Formula	Symmetry	Functional	Result
P2RbSbSe6	P21, no. 4	r2SCAN, for one domain at 0 K	magnitude of d_33 along [001] 0.0 pC/N
dilithium metasilicate	Cmc21, no. 36	r2SCAN+rVV10, for one domain at 0 K	magnitude of d_33 along [001] 10.4 pC/N
ordered Na0.25Li0.75I	Pca21, no. 29	r2SCAN+rVV10, for one domain at 0 K	magnitude of d_33 along [001] 54.3 pC/N
trilithium niobate	Pmn21, no. 31	r2SCAN, for one domain at 0 K	magnitude of d_33 along [001] 43.6 pC/N
O5RbSbSi	Pna21, no. 33	r2SCAN, for one domain at 0 K	magnitude of d_33 along [001] 3.1 pC/N
Cl6HoNa3	R3, no. 146	r2SCAN, for one domain at 0 K	magnitude of d_33 along [001] 2.3 pC/N
A-type Pr2O3	P-3m1	a symmetry test for piezoelectricity	magnitude of d_33 along [001] 0.0 pC/N; maximum thickness-mode coupling k_t² for longitudinal bulk acoustic waves 0.0 %; piezoelectric charge coefficient d_33 along the direction of its maximum 0.0 pC/N; highest longitudinal piezoelectric stress constant 0.00 C/m²; highest e31,f of a substrate-clamped film 0.00 C/m²; maximum longitudinal piezoelectric voltage coefficient 0 mV m/N
Bi2I4O13	P212121, no. 19	r2SCAN, for one domain at 0 K	magnitude of d_33 along [001] 0.0 pC/N